Cu2CdSiSe4(001) (I-42m, no. 121) / the study of adsorption in HSE06 (starting from r²SCAN's structures) / DFT-HSE06 adsorption energy of atomic carbon 5.03 eV
RhAs3 (Im-3), (100) surface, slab: large / the study of adsorption in HSE06 (starting from r²SCAN's structures) / DFT-HSE06 adsorption energy of atomic carbon 3.57 eV
MgPd2In3 (Fd-3m), (100) surface / the study of adsorption in HSE06 (starting from r²SCAN's structures) / DFT-HSE06 adsorption energy of atomic carbon 4.236 eV / ΔE_ads(CH3) at the HSE06 level 0.77 eV / HSE06 adsorption energy difference E_ads(C) − E_ads(CH3) 3.46 eV
aluminum antimonide(110) / the study of adsorption in HSE06 (starting from r²SCAN+rVV10's structures) / DFT-HSE06 adsorption energy of atomic carbon 4.18 eV